Simulation summary

A substitutional Cr impurity (Cr_C) in cubic diamond (C) (charge -1, spin 1/2, about D2d symmetry, nucleus: Cr with 12 C at 1.78 to 2.57 Å, part of the defect and with the most spin) was studied in r²SCAN on HSE06 geometries (remark: not checked against measurements), where its C_Q(⁵³Cr) equals -22.5 MHz.

three-coordinated Si defect (2 × Si, 1 × O neighbors) near the interface of Si(001) with HfSiO4 (0.7 Å into the Si from interface 1, the upper (001) face of Si against HfSiO4, total charge 0, reaction: Si-H → bare Si + H in a nearby bond) was studied in HSE06 + transition-state theory with a kT/h prefactor (remark: one path at one site in one model; this method missed its lab check), where its log10 of the forward rate constant (s⁻¹) from the ZPE-corrected barrier at 125 °C equals -22.9, its log10 of the forward rate constant (s⁻¹) from the ZPE-corrected barrier at 400 °C equals -8.0, its common logarithm of the zero-point-corrected back-reaction rate in s⁻¹ at 125 °C equals 3.0 and its common logarithm of the zero-point-corrected back-reaction rate in s⁻¹ at 400 °C equals 7.3.

An ordered monolayer of the phosphonic acid C8H19O3P (R-PO(OH)2 → RPO3H* + H*, R = octyl, H* on a surface anion) on adsorbate-free hexagonal-phase La2O3(0001) (4.99 × 10¹⁴ molecules/cm², 2 per cell) was studied in optB88-vdW on rev-vdW-DF2 geometries (remark: this kind of calculation missed its lab check; such changes were mostly too negative; protons moved, so the layer isn't quite the equation's product; includes a rearrangement of the surface), where its ΔΦ (vacuum level shift, no band bending) equals -0.12 eV.

Within RPBE ΔSCF on r²SCAN+rVV10 geometries, a surface N atom (bonded to 3 Ti, and to Ti of the adsorbate; level with the adsorbate-free surface's top heavy atom) beside the adsorbed product of the step N-H* + TiI4 → N-TiI3* + HI on NH/TiN(111) (1 ML, bulk-continuation N sites) (adsorption density 1.08 nm⁻²) (remark: its lab check passed, but had no case like this; an idealized termination; the product may have lower forms) is found to have a N 1s binding energy (referenced to the Fermi level, calibrated to one measured line) of 396.15 eV and a binding energy offset of the nitrogen 1s photoemission peak from the substrate's own peak of -1.06 eV.

Within hybrid DFT (HSE06), an aluminum–nitrogen divacancy (V_Al–V_N) in AlN (total magnetization (μB): 0 for q = +2, 1 for q = +1) (remark: the spin is unsure; may be a broken-symmetry spin state) is found to have a configuration coordinate displacement ΔQ for the +2/+1 transition of 1.24 amu^½ Å and a maximum atomic displacement between charge states +2 and +1 of 0.11 angstrom.

Within HSE06 on r²SCAN geometries, an O atom (bonded to 2 In and 2 Ga; 3.71 Å from the defect) at interstitial H (charge -1; as H on metal; nearest metals Zn at 1.6 Å, Zn at 1.8 Å, Zn at 2.9 Å, In at 3.3 Å and Ga at 3.5 Å) in a-InGaZnO (In:Ga:Zn = 1:2:1) (remark: such values missed their lab check; a learned potential made the glass; usually not the lowest form at this charge; includes a lasting rearrangement of the glass) is found to have a C_Q(¹⁷O) of 3.10 MHz.

rock salt GaN with Li on 4.17% of the cation sites and Nb on 4.17% of the cation sites (stress-free, one quasi-random Ga44Li2Nb2N48 cell) was studied in r²SCAN+rVV10 (remark: the same calculation in HSE06 missed its lab check), where its calculated energy band gap (counting any defect levels) equals 1.3 eV.

The band of the symmetric Ir-C stretch of CH bonded to two C and Ir (mixed with the skeletal bend at CH bonded to two C and Ir; one mode per cell) at the reacting site after the step O-H* + Ir(EtCp)(cod) → O-Ir(cod)* + EtCpH (cod = 1,5-cyclooctadiene) on alpha-cristobalite SiO2 (101) surface carrying 4.9 × 10¹⁴ single silanols/cm² (cell area 1.6 nm²) was studied in DFT-PBEsol (remark: another conformer than in r2SCAN+rVV10; the product may have lower forms), where its avg. bond length (stretching bonds) equals 2.072 angstrom.

NO adsorbed on Ir(111) precovered with 3.1 acac per nm² (1.61 nm² cell, acac: acetylacetonate) was studied in rev-vdW-DF2 (remark: the layer has a lower arrangement that the search missed; the search may have missed a lower arrangement of the layer), where its minimum adsorbate–surface N–Ir distance equals 2.06 angstrom and its d_N–O of the adsorbed species equals 1.24 angstrom.

Ba-site co-substituted BaZrO3 perovskite (1 Bi + 1 Li, 8-f.u. cell) (lowest-energy configuration in the search, zero-stress geometry, symmetry P4mm) was studied in r²SCAN+rVV10 (remark: not checked against measurements), where its effective number of nearest neighbors around Bi equals 4, its greatest distance of any Bi atom from its ideal site equals 0.69 angstrom, its avg. bond distance for Li equals 2.132 angstrom, its length of the shortest bond to any lithium atom equals 2.132 angstrom, its effective number of nearest neighbors around Li equals 4 and its greatest distance of any Li atom from its ideal site equals 1.27 angstrom.

Within RPBE on r²SCAN geometries, Cr incorporated on the Mo sublattice (Cr_Mo) in cubic Mo3Si (space group Pm-3n, cubic) (remark: not checked against measurements) is found to have a dissolution energy of Cr with elemental bulk Cr and Mo as reference states of 0.24 eV.

Within DFT (r2SCAN), an additional O atom in a-W4N (one structural model, energetically preferred site, distances to W: 1.99, 2.02, 2.08, 2.11 Å) (remark: a most stable site has a host atom moved to another place, and a lower one may have been missed; a learned potential made the glass) is found to have a Bader atomic charge q(O) of -1.23 e, an approximate partial volume of O of 7.9 Å³ and a max. displacement u_max of the host atoms (reached by N) of 4.03 angstrom.

H3O⁺-promoted hydrolysis in water of the Ge-O bond in GeF3-OSi(OH)3, a cluster model of germanium silicate (3 additional explicit water molecules, 1 M etchant, associative mechanism) was studied in ωB97M-V/SMD//B3LYP-D4 (remark: this method missed its lab check), where its electronic complexation energy (reactant complex minus separated reactants) equals -41.0 kJ/mol, its ΔE_el(separated reactants → TS1, Ge–O formation + H transfer) equals -33.8 kJ/mol, its electronic energy of the first intermediate (adduct) relative to the separated reactants equals -73.1 kJ/mol, its electronic energy of transition state 2, where the germanium–oxygen bond forms, relative to infinitely separated reactants equals -60.3 kJ/mol, its electronic energy change on forming the second intermediate (an adduct) from the isolated reactants equals -96.3 kJ/mol and its ΔE_el of the H-transfer transition state TS3 vs. separated reactants equals -79.8 kJ/mol.

Within r²SCAN on r²SCAN+rVV10 geometries, an O atom (bonded to O and 2 Zr of the surface) of adsorbed atomic O on clean monoclinic ZrO2(-111) slab (adsorption density 0.75 nm⁻²) is found to have a Bader charge on O in the ground state of -0.63 e.

Within binary-encounter-Bethe (BEB) theory on Hartree-Fock orbitals with an ωB97M-V threshold, gaseous Co(NO) (name: nitrosylcobalt) (remark: not checked against measurements; its ionization threshold is unsure; Hartree-Fock's electronic state differs from DFT's, so it's rougher; a ground state's spin is unsure; spin-contaminated; lacks the spin-orbit correction) is found to have a total electron-impact ionization cross section at the peak of 6.86 Å².

gaseous NbO(NH2)2 (name: diamidooxoniobium) was studied in binary-encounter-Bethe (BEB) theory on G0W0 levels//ωB97X-D3(BJ) (remark: not checked against measurements), where its total EI cross section (8 eV) equals 0.0857 Å², its total EI cross section (10 eV) equals 0.354 Å², its total EI cross section (12 eV) equals 1.05 Å², its total EI cross section (15 eV) equals 2.67 Å², its total EI cross section (20 eV) equals 5.35 Å² and its total EI cross section (30 eV) equals 8.89 Å².